Calculated properties

## clean Mo(110), surface Mo atom (bonded to 10 Mo, and to O and C of the adsorbate; 0.1 Å above the adsorbate-free surface's top heavy atom) beside the adsorbed product of the step Cu(acac)2 → Cu(acac)* + acac*, coverage 0.89 per nm²
r²SCAN on r²SCAN+rVV10 geometries results
remark: the product may have lower forms
ground-state q_Bader(Mo): 0.40 e
q_Bader(Mo) with the core hole (hole charge included): -0.04 e

## Si(111):H (1 H per topmost Si), ordered monolayer of the alkyne C12H5F17 (Si-H* + R-C≡CH → Si-CH=CHR*, R = 1H,1H,2H,2H-perfluorodecyl), 2.23 molecules per nm², 2 per cell
rev-vdW-DF2 results
number of gauche torsions along the tails, N_g: 1 per cell
mean number of surface anchoring bonds: 1 per molecule
average C(molecule)–Si(surface) bond distance: 1.88 Å

## rutile TiO2, (101) film at +0.5% biaxial strain, space group P1, the ideal rutile cell's axes
PBEsol results
remark: the same calculation in r2SCAN+rVV10 missed its lab check; its symmetry isn't settled; r2SCAN+rVV10 missed a lab check of how strain shifts anatase's soft mode; undoped rutile TiO2 comes out much too soft
soft-mode frequency ω_s in the a direction: 115 cm⁻¹
polar soft-mode frequency ω_SM along b: 91 cm⁻¹
frequency of the soft mode polarized along c: 76 cm⁻¹
Δε_soft/ε_ion along a: 0.23
ratio of the soft-mode dielectric strength to the ionic permittivity along b: 0.15
soft-mode fraction of the ionic dielectric constant along c: 0.16

## O2 adsorbed on Ru(0001) precovered with 1.3 dmbd per nm², 1.59 nm² cell, dmbd: 2,3-dimethylbutadiene
r²SCAN+rVV10//rev-vdW-DF2 results
remark: the same calculation in rev-vdW-DF2 missed its lab check on clean surfaces; an adsorbed state may be short-lived
E_ad (negative = bound): -2.26 eV

## single Sb-for-Rh substitution 4.3 Å under the mixed Al–Rh termination of RhAl(110)
BEEF-vdW on rescaled rev-vdW-DF2 geometries results
remark: the same calculation in rev-vdW-DF2 missed its lab check on pure metals
E_subst for Sb replacing Rh, with μ(Sb) = E(SbH3, gas) − (3/2)E(H2, gas) and μ(Rh) = E(solid Rh) per atom: 3.64 eV

## CH3CCHCCH3 adsorbate on the Al/Ir-terminated IrAl(110) facet
RPBE//rev-vdW-DF2 results
remark: the same calculation in rev-vdW-DF2 missed its lab check
reaction energy of formation from gaseous CH4 and gaseous H2: 5.37 eV

## amorphous InGaZnO4 of low density (4.75 g/cm³), O atom (bonded to 2 Ga and 1 Zn; 3.58 Å from the defect) at interstitial H (charge -1; as H on metal; nearest metals Ga at 1.5 Å and In at 3.3 Å)
r²SCAN results
remark: not checked against measurements; a learned potential made the glass; usually not the lowest form at this charge; without the cell's charged background, about 0.2 eV higher per unit of positive charge; with the core hole its sign may differ
initial-state contribution to the O 1s binding energy shift from the average over O atoms in the defect-free film: -0.20 eV
initial-state chemical shift of the O 1s XPS binding energy from the same atom's defect-free value: 0.05 eV

## gaseous HOCl, name: hypochlorous acid
ωB97X-D3(BJ) results
oxygen–hydrogen distance: 0.966 Å
oxygen–chlorine distance: 1.678 Å
Cl-O-H bond angle: 104 °

## β-trisilicon tetranitride, tin-for-silicon substitution, net spin 1 μB at charge -1 and 0 μB at charge -2
r²SCAN results
remark: one charge is never the lowest (negative U); it has rearranged away from the named sites; such energies were too low in their lab check
vertical defect-to-conduction-band transition energy, initial charge -2: 3.47 eV
vertical optical emission energy, defect to valence band, charge -2 before capture: 1.52 eV

## amorphous Ga-Zn oxide (Ga:Zn = 1:5), O atom (neighbours Zn at 1.83 Å (which has 3 O), Zn at 1.93 Å (4 O), Zn at 1.94 Å (4 O); 3.13 Å from the defect) at an O vacancy (charge +1; the missing O was bonded to 1 Ga and 3 Zn; nearest metals Ga at 1.7 Å, Zn at 1.9 Å, Zn at 2.5 Å, Zn at 2.7 Å and Ga at 3.2 Å)
LAK on r²SCAN geometries results
remark: not checked against measurements; a learned potential made the glass; this form is never the stable one in HSE06
¹⁷O isotropic hyperfine coupling constant: -50.6 MHz
oxygen-17 principal hyperfine parameter A of smallest magnitude: -36.1 MHz
intermediate-magnitude principal component of the oxygen-17 hyperfine interaction: -36.7 MHz
largest-magnitude principal value of the ¹⁷O hyperfine tensor: -79.2 MHz

## OH-terminated amorphous SiO2 (4.1 OH nm⁻²), reaction O-[C5H13O2Si]* + MoCl5 → O-MoCl4* + [C5H13O2Si]Cl at a full inhibitor layer of trimethoxy(propyl)silane (bound by Si(nPr)(OMe)3 + H* → SiC5H13O2* + CH4O; 2.8 per nm²), less one molecule per cell,, 1.45 nm² cell
r²SCAN+rVV10 results
remark: one patch of a glass that a learned potential made; the slab has a lower form
TS bond length of the reacting Si–Cl pair: 2.43 Å
TS bond length of the reacting Mo–O pair: 2.23 Å
TS bond length of the reacting Si–O pair: 2.01 Å
TS bond length of the reacting Mo–Cl pair: 2.39 Å

## Cu (copper) [Fm-3m], Zr_Cu-N_i pair, 108-site supercell, 4.11 Å apart, sharing 1 host neighbour, N beside 6 Cu
r²SCAN results
shortest nitrogen-copper distance: 1.89 Å

## the aqueous conversion of [ZrBr(OH)3(H2O)2] (distorted octahedral, singlet) to [ZrBr(OH)3(H2O)] (trigonal bipyramidal, singlet), balanced by liquid water
ωB97M-V/SMD//B3LYP-D4 with no outer waters results
remark: not checked against measurements
change in standard Gibbs free energy at 25 °C: 27.6 kJ mol⁻¹

## the gas-phase dissociative ionization e⁻ + Sn(OEt) → Sn + OEt⁺ (rearranged) + 2 e⁻
r²SCAN-D4//ωB97X-D3(BJ) results
remark: not checked against measurements; an atom's spin-orbit lowering may be too small
thermochemical threshold E_th(0 K): 9.48 eV

## gas-phase reaction [Zr(NHMe)4]2 → 2 Zr(NHMe)4
r²SCAN-D4//PBE0-D3(BJ) results
remark: not checked against measurements
dissociation enthalpy at 298 K: 146.4 kJ mol⁻¹

## clean TiN (100) facet, reaction Ru(EtCp)(dmpd) → Ru(EtCp)* + dmpd* (Ru(EtCp)(dmpd) = (2,4-dimethylpentadienyl)(ethylcyclopentadienyl)ruthenium) at a full inhibitor layer of pyridine (bound by pyridine → C5H4N* + ½ H2; 4.5 per nm²), less one molecule per cell,, 1.78 nm² cell
rev-vdW-DF2//r²SCAN+rVV10 results
remark: not checked against measurements; a structure isn't fully relaxed; from a constrained structure, not a true saddle; its electronic state is in doubt
activation energy from the adsorbed state: 7.35 eV

## HfZrO4 (hafnium zirconate) [Cmmm], gold-for-hafnium substitution
r²SCAN results
remark: the spin is unsure
Au local moment for q = -2 (PAW sphere): 0.54 μ_B

## the gas-phase reaction CH3N(CH3)CH2CHCH2 → N(CH3)2 + CH2CHCH2
a collision-limit estimate on r²SCAN-D4//PBE0-D3(BJ) with Lindemann falloff results
remark: not checked against measurements
lg(k_upper / s⁻¹) at 300 °C, 100 Pa of N2: -0.7

## MoO2Cl2 adsorbed on Si-terminated tetragonal MoSi2(112) precovered with 4.8 Cl per nm², 1.24 nm² cell
RPBE//rev-vdW-DF2 results
remark: the same calculation in rev-vdW-DF2 missed its lab check on clean surfaces; the surface itself rearranges; the layer rearranges into a higher form than its reference, and a lower one may exist
E_ad (negative = bound): 1.21 eV

## aqueous cleavage of the Si-H bond of Si-H on the dimer of a nine-atom cage cut from Si(100) and capped with H (a cluster model of silicon) by F⁻, 3 further explicit waters, etchant at 1 mol/L, associative path
r²SCAN-D4/SMD//B3LYP-D4 results
remark: this method missed its lab check
ΔG_RC relative to isolated reactants (T = 25 °C): 30.2 kJ mol⁻¹
ΔG‡(TS1) relative to separated reactants (Si–O formation + 2 H transfers, 25 °C): 91.6 kJ mol⁻¹
Gibbs free energy of the first intermediate (adduct) relative to the separated reactants at 25 °C: 90.7 kJ mol⁻¹
Gibbs energy of the second transition state relative to the separated reactants (Si-F forms, Si-O breaks and 3 H transfers, 25 °C): 130.8 kJ/mol
ΔG(IM2) relative to isolated reactants (adduct, T = 25 °C): 49.4 kJ mol⁻¹
Gibbs energy of the third transition state relative to the separated reactants (Si-H breaks and H transfer, 25 °C): 115.7 kJ/mol

## gas-phase reaction Al(N(CH3)2)2(Me-amd) → Al(CH3NCH2)(N(CH3)2)(Me-amd) + H, Me-amd: N,N'-dimethylacetamidinate
r²SCAN-D4//PBE0-D3(BJ) results
remark: not checked against measurements
ΔH_298K of reaction: 351.5 kJ mol⁻¹

## a shorted capacitor of polar (Pca21) Hf0.5Zr0.5O2 (001) between Mo(110) electrodes, 8 cation planes thick, ordered alloy, bcc Mo strained to fit the film, abrupt single-domain model, polarization counted from cubic fluorite, with 1 O added for each outermost cation at its top interface
PBEsol with a finer k-mesh on r²SCAN+rVV10 geometries results
remark: not checked against measurements
ΔE (P_up state minus P_down state): -0.32 J/m²

## SnO2(110) (rutile, fluorinated, terminal F: 4.7 nm⁻², bridging F: 4.7 nm⁻²), etch step *SnF + HCl(g) → *SnF-Cl + H (on 1 F) (HCl splitting its H-Cl bond), 1.29 nm² cell
rev-vdW-DF2//r²SCAN+rVV10 results
remark: not checked against measurements; sensitive to the slab's thickness
activation barrier relative to the adsorbed state: 1.03 eV
transition-state energy vs. reactants at infinite separation: 0.74 eV

## antipolar orthorhombic (Pbca) HfO2 with Y on 12.5% of the cation sites, Si on 6.25% of the cation sites and compensating vacancies on 3.12% of the O sites, stress-free, one quasi-random Hf26Y4Si2O62 cell
HSE06 on r²SCAN+rVV10 geometries results
remark: not checked against measurements
calculated E_g (counting any defect levels): 5.60 eV

## pristine α-Al2O3(0001), ordered monolayer of the alcohol C12H26O (R-OH → RO* + H*, R = dodecyl, H* on a surface anion), 2.56 molecules per nm², 1 per cell
optB88-vdW on rev-vdW-DF2 geometries results
remark: not checked against measurements
ΔE_rxn per molecule (vs uncoated surface + gas, negative if favourable): -3.04 eV

## the reaction Al(C2H5)3Cl* + Cu* → Al(C2H5)2Cl* + Cu(C2H5)* on Al-terminated θ-CuAl2(001)
rev-vdW-DF2 results
remark: this method missed its lab check; the surface itself rearranges; the path may rise further; only an estimate, as no saddle converged
E_TS − E_IS, with the reactants adsorbed separately as the initial state: 0.41 eV

## surface reaction SiH2I2_ads → SiHI2_ads + H_ads on CoSi(100), Co/Si termination
harmonic transition-state theory on r²SCAN+rVV10//rev-vdW-DF2 results
remark: the same calculation in rev-vdW-DF2 missed its lab check on barriers; it probably has a faster way to split; an earlier saddle may be higher; the slab's lower magnetic state isn't used
log10(k_rev/s⁻¹) at 300 °C, per site at unit coverages: 4.0
log10 of the fraction of gas-phase collisions with the surface that lead to reaction at 300 °C: 0.0

## monoclinic hafnium dioxide, carbon-lutetium pair (C_O–Lu_Hf), charge 0, at a 3-fold site of O, C1 symmetry
PBEsol at r²SCAN's lattice results
bond length r(C–O) in the defect centre: 1.457 Å

## amorphous In-Ga-Zn oxide (In:Ga:Zn = 3:1:2), O atom (bonded to 2 In and 2 Zn; to 1 In and 2 Zn without the defect; 2.97 Å from the defect) at an O vacancy (charge 0; the missing O was bonded to 1 In, 1 Ga and 2 Zn; nearest metals Ga at 1.7 Å, Zn at 1.8 Å, Zn at 1.9 Å, In at 2.6 Å and Ga at 3.3 Å)
LAK on r²SCAN geometries results
remark: such values missed their lab check; a learned potential made the glass; the sign means little, as η is near 1
C_Q(¹⁷O): 3.65 MHz

## native oxide of tungsten, modeled as amorphous WO3 with 4.1 OH per nm², reaction O-[C3H9Si]* + Hf(NMe2)4 → O-Hf(NMe2)3* + [C3H9Si]NMe2 (Hf(NMe2)4 = tetrakis(dimethylamido)hafnium) at a full inhibitor layer of (dimethylamino)trimethylsilane (bound by SiMe3(NMe2) + H* → SiC3H9* + C2H7N; 2.7 per nm²), 1.46 nm² cell, gas at 10 Pa
transition-state theory on optB88-vdW//r²SCAN+rVV10 results
remark: not checked against measurements; a lower path may exist; a surface atom is drawn up, over an unknown barrier; an unconfirmed saddle; one patch of a glass that a learned potential made; with estimated vibrations
Arrhenius activation energy for reaction from the adsorbed state (250 °C): 2.51 eV
log10 k_fwd (k_fwd in s⁻¹, adsorbed reactant) at 250 °C: -14.7
log k_b (base 10, backward reaction, s⁻¹) at 250 °C: 1.6
log10 of the reaction probability per surface collision at 250 °C: -26.0

## polar Pca2_1 Hf0.5Zr0.5O2(001) slab between the (110) faces of two tungsten electrodes shorted together, 8 cation planes thick, ordered alloy, bcc W strained to fit the film, abrupt single-domain model, polarization counted from cubic fluorite, with 1/6 O removed for each outermost cation at its top interface, at the bottom electrode
LDA on r²SCAN+rVV10 geometries results
remark: the same calculation in r2SCAN+rVV10 missed its lab check; includes any change in the interface's bonding
electron barrier with polarization pointing away from the electrode minus that with it pointing toward the electrode: -0.25 eV

## amorphous In-Ga-Zn oxide (In:Ga:Zn = 1:1:4), Ga atom (bonded to 4 O; 3.11 Å from the defect) at interstitial H (charge -1; as H on metal; nearest metals Ga at 1.5 Å, Ga at 2.3 Å, Zn at 2.5 Å, Zn at 3.0 Å and Ga at 3.1 Å)
HSE06 on r²SCAN geometries results
remark: such values missed their lab check; a learned potential made the glass; usually not the lowest form at this charge; the sign means little, as η is near 1
C_Q(⁷¹Ga): -7.1 MHz